formula & space group & case & theory & remark & result \\
\hline
Mo & Im-3m & solute Ge on the (110) surface, unreconstructed, with the step along [1-11], on the vicinal (5 4 -1) surface with terraces 11.5 Å wide, one Ge per 8.1 Å of step & GGA-PBEsol & the same calculation in r2SCAN+rVV10 missed its lab check & binding energy to the step (from its best terrace site to its best step site, positive if it gathers at steps) 0.31 eV; change in the step energy per length (on moving the Ge from the terrace to the step) -38 meV/Å; log10 of the ratio of its best step site's occupancy to its best terrace site's (dilute Boltzmann estimate at 25 °C) 5.2; log10 of the ratio of its best step site's occupancy to its best terrace site's (dilute Boltzmann estimate at 200 °C) 3.3; log10 of the ratio of its best step site's occupancy to its best terrace site's (dilute Boltzmann estimate at 400 °C) 2.3 \\
ruthenium monoaluminide (RuAl) & No. 221 & atomic hydrogen adsorbed on the (110) surface, unreconstructed vicinal (5 4 -1) surface, steps along [1-11], terrace width 10.9 Å, one H atom per 10.3 Å of step length & GGA-PBEsol & the same calculation in r2SCAN+rVV10 missed its lab check; the binding is too near zero to tell its sign & binding energy to the step (from its best terrace site to its best step site, positive if it gathers at steps) -0.04 eV; change in the step energy per length (on moving the H from the terrace to the step) 4 meV/Å; log10 of the ratio of its best step site's occupancy to its best terrace site's (dilute Boltzmann estimate at 25 °C) -0.7; log10 of the ratio of its best step site's occupancy to its best terrace site's (dilute Boltzmann estimate at 200 °C) -0.4; log10 of the ratio of its best step site's occupancy to its best terrace site's (dilute Boltzmann estimate at 400 °C) -0.3 \\
metallic rhodium (Rh) & No. 225 & atomic nitrogen adsorbed on the (111) surface, (332) vicinal, no reconstruction, step B (close-packed, triangular microfacet), 12.3 Å terraces, 1 N/8.0 Å of step & r²SCAN+rVV10 on rescaled PBEsol geometries & this method missed its lab check; run without spin, though the metal is nearly magnetic & binding energy to the step (from its best terrace site to its best step site, positive if it gathers at steps) -0.09 eV; change in the step energy per length (on moving the N from the terrace to the step) 12 meV/Å; log10 of the ratio of its best step site's occupancy to its best terrace site's (dilute Boltzmann estimate at 25 °C) -1.6; log10 of the ratio of its best step site's occupancy to its best terrace site's (dilute Boltzmann estimate at 200 °C) -1.0; log10 of the ratio of its best step site's occupancy to its best terrace site's (dilute Boltzmann estimate at 400 °C) -0.7 \\
cobalt metal (Co) & No. 225 & solute element Sn at the (111)-oriented free surface, (332) vicinal, no reconstruction, step B (close-packed, triangular microfacet), 11.3 Å terraces, 1 Sn/7.3 Å of step & GGA-PBEsol & the same calculation in r2SCAN+rVV10 missed its lab check & binding energy to the step (from its best terrace site to its best step site, positive if it gathers at steps) 0.39 eV; change in the step energy per length (on moving the Sn from the terrace to the step) -54 meV/Å; log10 of the ratio of its best step site's occupancy to its best terrace site's (dilute Boltzmann estimate at 25 °C) 6.7; log10 of the ratio of its best step site's occupancy to its best terrace site's (dilute Boltzmann estimate at 200 °C) 4.2; log10 of the ratio of its best step site's occupancy to its best terrace site's (dilute Boltzmann estimate at 400 °C) 3.0 \\
nickel monoaluminide (NiAl) & No. 221 & atomic nitrogen adsorbed on the (110) surface, unreconstructed vicinal (5 4 -1) surface, steps along [1-11], terrace width 10.5 Å, one N atom per 9.9 Å of step length & RPBE on rescaled PBEsol geometries & the same calculation in r2SCAN+rVV10 missed its lab check & binding energy to the step (from its best terrace site to its best step site, positive if it gathers at steps) 0.27 eV; change in the step energy per length (on moving the N from the terrace to the step) -27 meV/Å; log10 of the ratio of its best step site's occupancy to its best terrace site's (dilute Boltzmann estimate at 25 °C) 4.6; log10 of the ratio of its best step site's occupancy to its best terrace site's (dilute Boltzmann estimate at 200 °C) 2.9; log10 of the ratio of its best step site's occupancy to its best terrace site's (dilute Boltzmann estimate at 400 °C) 2.0 \\
copper (Cu) & No. 225 & solute element Co at the (111)-oriented free surface, (332) vicinal, no reconstruction, step B (close-packed, triangular microfacet), 11.7 Å terraces, 1 Co/7.6 Å of step & GGA-PBEsol & the same calculation in r2SCAN+rVV10 missed its lab check & binding energy to the step (from its best terrace site to its best step site, positive if it gathers at steps) 0.20 eV; change in the step energy per length (on moving the Co from the terrace to the step) -26 meV/Å; log10 of the ratio of its best step site's occupancy to its best terrace site's (dilute Boltzmann estimate at 25 °C) 3.3; log10 of the ratio of its best step site's occupancy to its best terrace site's (dilute Boltzmann estimate at 200 °C) 2.1; log10 of the ratio of its best step site's occupancy to its best terrace site's (dilute Boltzmann estimate at 400 °C) 1.5 \\